Calculated properties

Within DFT (LDA), the (11-20) face of La-Au-Ag-Ga compound La4AuAg2Ga (R-3m) (7.9 Å thin film) is found to have a theoretical electronic band gap of 0.0 eV.
magnesium hafnium oxide (MgHfO3) (R-3) was studied in hybrid DFT (HSE06), where its theoretical electronic band gap equals 6.8 eV.
the Ta-Au-Al compound TaAuAl (P4/nmm) was studied in r2SCAN+SOC, where its theoretical electronic band gap equals 0.0 eV.
The (100) surface of ZrTi4Ir (C2/m) (12.1 Å film) was studied in rev-vdW-DF2, where its theoretical electronic band gap equals 0.0 eV.
CsKLi2TiSe4 (P2) was studied in r2SCANh, where its theoretical electronic band gap equals 2.9 eV.
Within hybrid DFT (HSE06), Br4 Cl2 Re1 Tl2(0 0 1) (C2/m) (17.7 Å thin film) (remark: not the ground state) is found to have a theoretical electronic band gap of 2.4 eV.
Within PBEsol+DMFT, strontium nickel selenide (SrNiSe2) (Cmcm) is found to have a theoretical electronic band gap of 0.0 eV.
The (110) surface of CuIn2Sn2 (C2/c) (11.2 Å film) was studied in DFT-PBEsol, where its theoretical electronic band gap equals 0.0 eV.
manganese titanium oxide (MnTiO3) (Pnma) was studied in PBEsol+DMFT (remark: not the ground state), where its theoretical electronic band gap equals 3.2 eV.
The (0 1 0) face of scandium bismuth aluminum oxide (ScBi2AlO6) (P2_1/c) (8.4 Å thin film) was studied in hybrid DFT (HSE06), where its theoretical electronic band gap equals 3.2 eV.
Al4 As1 Sb3 (I-42m) was studied in HSE12, where its theoretical electronic band gap equals 1.9 eV.
Within DFT (r2SCAN), the (1 1 0) face of Pt-Ni compound Pt5Ni4 (I4/mmm) (22.7 Å thin film) is found to have a theoretical electronic band gap of 0.0 eV.
Within hybrid DFT (HSE06), the (11-20) surface of Zr2AlN (R-3m) (8.0 Å film) is found to have a theoretical electronic band gap of 0.0 eV.
The (101) surface of Zr4AlAs (P4/mcc) (6.3 Å film) was studied in hybrid DFT (HSE06), where its theoretical electronic band gap equals 0.0 eV.
Al1 B1 N2(0 1 0) (Pc) (11.3 Å thin film) was studied in DFT (LDA), where its theoretical electronic band gap equals 2.9 eV.
Within hybrid DFT (HSE06), Br5 Cl1 Hg1 In1 Tl1 (P1) is found to have a theoretical electronic band gap of 3.2 eV.
cadmium mercury sulfide (Cd3HgS4) (Pmn2_1) was studied in DFT-PBEsol, where its theoretical electronic band gap equals 0.7 eV.
Within HSE03, the (0 0 1) face of Zr-In compound Zr2In (C2/m) (13.8 Å thin film) is found to have a theoretical electronic band gap of 0.0 eV.
The (100) surface of V5Ru2 (C2/m) (9.3 Å film) was studied in HISS, where its theoretical electronic band gap equals 0.0 eV.
Within HSE06+D3(BJ), S4 Se1 Sn2 Te1 Ti1 (Cm) is found to have a theoretical electronic band gap of 0.0 eV.
Within hybrid DFT (HSE06), the (0 1 0) face of Ti-W-Ir compound Ti6WIr5 (Cmmm) (6.4 Å thin film) is found to have a theoretical electronic band gap of 0.0 eV.
The (11-20) face of gold tin antimonide (AuSn2Sb) (R3m) (6.2 Å thin film) was studied in DFT (r2SCAN), where its theoretical electronic band gap equals 0.0 eV.
The (1 0 0) face of Sc-Zr compound ScZr7 (Immm) (7.8 Å thin film) was studied in HISS, where its theoretical electronic band gap equals 0.0 eV.
The (001) surface of YMoN3 (C2/c) (5.8 Å film) was studied in hybrid DFT (HSE06), where its theoretical electronic band gap equals 2.5 eV.
Within SG4, the (10-11) face of nickel germanide (Ni3Ge2) (R-3m) (8.3 Å thin film) is found to have a theoretical electronic band gap of 0.0 eV.
The (1 1 1) face of Y-Ga compound YGa3 (Pm-3m) (7.3 Å thin film) was studied in DFT (r2SCAN), where its theoretical electronic band gap equals 0.0 eV.
Within hybrid DFT (HSE06), the (0001) face of Sr-Hg-Pb compound Sr4HgPb2 (R-3m) (9.2 Å thin film) is found to have a theoretical electronic band gap of 0.5 eV.
MnFe8 (I4/mmm) was studied in hybrid DFT (HSE06), where its theoretical electronic band gap equals 0.0 eV.
C1 Sc1 Se1 Y1(11-20) (R3m) (7.1 Å thin film) was studied in HISS, where its theoretical electronic band gap equals 2.1 eV.
The (10-10) face of Pd-Ag compound Pd2Ag7 (P-31m) (8.5 Å thin film) was studied in hybrid DFT (HSE06), where its theoretical electronic band gap equals 0.0 eV.
Within HSE03, a (111)-oriented film of Eu-Pd compound EuPd3 (~7 Å thick, outermost Eu replaced by Y) is found to have a theoretical electronic band gap of 0.0 eV.
Within HISS, the (11-20) face of Zr-Cu-Sn compound ZrCuSn (P-6m2) (8.8 Å thin film) is found to have a theoretical electronic band gap of 0.0 eV.